r²SCAN gives an O atom (bonded to 3 In and 1 Zn; 3.42 Å from the defect) at interstitial H (charge -1; as a hydroxyl; nearest metals Zn at 2.4 Å, Zn at 2.4 Å, In at 2.7 Å, In at 2.7 Å and Ga at 2.7 Å) in amorphous In-Ga-Zn-O (In:Ga:Zn = 5:1:3) (remark: such values missed their lab check; a learned potential made the glass; it may ionize in a larger cell; metals trap two of the electrons, and in HSE06 such forms are almost never as stable as charge +1; the sign means little, as η is near 1) a nuclear quadrupole coupling constant C_Q of ¹⁷O of -1.77 MHz and an EFG asymmetry parameter η of 0.93.
r2SCAN+rVV10 gives the ethanethiol/Cu(111) adsorption system with a bare substrate surface (coverage 1.14 per nm², intact) a distortion energy of the surface on adsorption of 0.06 eV, an adsorbate preparation energy of 0.04 eV, an interaction term of the adsorption energy, with adsorbate and surface in their deformed geometries of -1.03 eV and a ΔE<sub>c</sub>,nl on adsorption (nonlocal dispersion term) of -0.34 eV.
HSE gives interstitial Rh in 4H-SiC (space group P63mc) (net spin 1 μB at charge 0 and 0 μB at charge -1) (remark: the carrier changes its orbital on the way; from an extrapolated curve; such barriers missed their lab check, and real ones can be far lower) a classical hole-capture energy barrier from the crossing of the configuration-coordinate curves, initial charge -1 of 0.74 eV.
r²SCAN gives Au solute in Ta<sub>2</sub>N (space group P-31m) (rich limits set by the pure elements or spontaneous vacancies, ignoring other compounds) (remark: this method missed its lab check) an activation energy for Ta-vacancy-mediated diffusion at equilibrium under Ta-rich conditions, referenced to the most stable site of 5.95 eV and an equilibrium activation energy Q for diffusion via Ta vacancies in the N-rich limit, measured from its lowest-energy site of 4.41 eV.
PBE0-D3(BJ)//ωB97X-D3(BJ) gives the gas-phase dissociative electron attachment e⁻ + CH2(SiMe3)2 → CH2SiMe3⁻ + SiMe3 (parent molecule: bis(trimethylsilyl)methane) (remark: not checked against measurements) a thermochemical threshold at 0 K of 3.07 eV.
HSE predicts that a single N-for-O substitution in an amorphous oxide with cation composition In:Ga:Zn = 4:1:1 (mean over sites) (remark: a learned potential made the glass; not checked against measurements, and a related check on crystals missed; a single hole may be bound too weakly) has an effective U of the defect of 0.08 eV.
B2GP-PLYP-D3(BJ)//ωB97X-D3(BJ) predicts that the gas-phase EI fragmentation pathway CFClBr + e⁻ → CClBr + F⁺ + 2e⁻ (remark: not checked against measurements) has a thermochemical threshold at 0 K of 21.58 eV.
r²SCAN gives Au on Si's site in Ti5Si3 (space group P63/mcm) (rich limits set by the pure elements or spontaneous vacancies, ignoring other compounds) (remark: not checked against measurements) an E<sub>sol</sub>(Au), Ti-rich, μ_Au = E<sub>bulk</sub>(Au) of -0.56 eV and an E<sub>sol</sub>(Au), Si-rich, μ_Au = E<sub>bulk</sub>(Au) of 1.61 eV.